Within EV93, CoAs₂O₆ (10-11) in P-31m (12.1 Å film) (remark: not the ground state) is found to have a total magnetic moment per atom of 0.33 Bohr magnetons per atom.
Within GGA-PBEsol, Ni₂CuAl₃ (110) in P4/mmm (4.1 Å film) (remark: doubtful) is found to have an average DOS within approximately ±0.2 eV of the Fermi level of 0.537 states/eV per atom.